First-principles data

Formula & Space group & System & Functional & Remark & Result \\
\hline
Ca$_{2}$Hf$_{7}$O$_{16}$ & R$\bar{3}$ & holes & r2SCAN + SOC & - & (PF/τ)_max (300 K) 6.8 ×10¹⁰ W/(m K² s); (PF/τ)_max (600 K) 12 ×10¹⁰ W/(m K² s); (PF/τ)_max (900 K) 16 ×10¹⁰ W/(m K² s) \\
AuGaS2 & R-3m & at 300 K & DFT (r2SCAN) & - & frequency at 50% cumulative lattice thermal conductivity for 100 nm grains 70 1/cm; frequency at 90% cumulative lattice thermal conductivity for 100 nm grains 200 1/cm \\
BaLaCuTeS$_{2}$ & Cmcm & - & hybrid DFT (HSE06) & - & electronic contribution to the dielectric constant 5.70; refractive index n 2.39; birefringence 0.221; optical reflectivity at photon energies below E$_{g}$ 0.168; α$_{el}$ 25.6 Å³ per formula unit \\
Ba2YIrO6 & Fm-3m & - & DFT (r2SCAN) & - & wavenumber shift per unit pressure of the highest-lying mode 7.6 cm-1/GPa; mode Grüneisen parameter γ(ω$_{max}$) 1.48; lowest Grüneisen parameter among modes from 50 cm-1 upward -1.8; bulk modulus B 152 GPa \\
BaBiMgF$_{7}$ & P2$_{1}$/c & - & DFT (r2SCAN) & - & root-mean-square displacement of magnesium atoms along a at 298 K 0.109 Å; b-axis RMS displacement of Mg at 298 K 0.098 Å; Mg c-axis RMS displacement at 298 K 0.096 Å; root-mean-square displacement of fluorine atoms along a at 298 K 0.149 Å; b-axis RMS displacement of F at 298 K 0.136 Å; F c-axis RMS displacement at 298 K 0.136 Å \\
La$_{2}$Bi$_{4}$O$_{9}$ & C2 & - & DFT (r2SCAN) & - & theoretical smallest valence-to-conduction band separation at the same k-point 2.08 eV; theoretical E$_{gap}$ with SO coupling 1.91 eV \\
weberite-type Y$_{3}$TaO$_{7}$ & C222$_{1}$ & holes & r2SCAN + SOC & - & Seebeck coefficient S at T = 600 K and doping concentration 1e+18 cm⁻³ 697 μV/K; Seebeck coefficient S at T = 600 K and doping concentration 1e+19 cm⁻³ 499 μV/K; Seebeck coefficient S at T = 600 K and doping concentration 1e+20 cm⁻³ 305 μV/K; Seebeck coefficient S at T = 600 K and doping concentration 1e+21 cm⁻³ 138 μV/K \\
tantalum oxide phosphate & Pnma & Ta 4f level, reference: tantalum, in space group 229 & DFT (r2SCAN) & - & core-electron binding energy (CEBE) measured from the VB top 24.32 eV; core-level ΔE$_{b}$ 2.72 eV; initial-state shift 0.61 eV; screening correction to the initial-state core-level shift 2.11 eV \\
LaWBO$_{6}$ & P2$_{1}$ & CB electrons & r2SCAN + SOC & - & Seebeck coefficient S at T = 900 K and doping concentration 1e+18 cm⁻³ -796 μV/K; Seebeck coefficient S at T = 900 K and doping concentration 1e+19 cm⁻³ -598 μV/K; Seebeck coefficient S at T = 900 K and doping concentration 1e+20 cm⁻³ -399 μV/K; Seebeck coefficient S at T = 900 K and doping concentration 1e+21 cm⁻³ -203 μV/K \\
Li$_{2}$PtGa & F$\bar{4}$3m & - & DFT (r2SCAN) & - & root-mean-square displacement of Li along one axis at 298 K 0.121 Å; root-mean-square displacement of Pt along one axis at 298 K 0.090 Å; root-mean-square displacement of Ga along one axis at 298 K 0.093 Å \\
TiSnO4 & Cm & electrons & HSE06 + SOC & - & Seebeck coefficient S at T = 600 K and doping concentration 1e+18 cm⁻³ -620 μV/K; Seebeck coefficient S at T = 600 K and doping concentration 1e+19 cm⁻³ -423 μV/K; Seebeck coefficient S at T = 600 K and doping concentration 1e+20 cm⁻³ -234 μV/K; Seebeck coefficient S at T = 600 K and doping concentration 1e+21 cm⁻³ -87 μV/K \\
dolomite-type BaSn(BO$_{3}$)$_{2}$ & - & holes & r2SCAN + SOC & The holes are so heavy that they may hop rather than move in bands, which the calculation assumes & Seebeck coefficient S at T = 900 K and doping concentration 1e+18 cm⁻³ 868 μV/K; Seebeck coefficient S at T = 900 K and doping concentration 1e+19 cm⁻³ 670 μV/K; Seebeck coefficient S at T = 900 K and doping concentration 1e+20 cm⁻³ 472 μV/K; Seebeck coefficient S at T = 900 K and doping concentration 1e+21 cm⁻³ 272 μV/K \\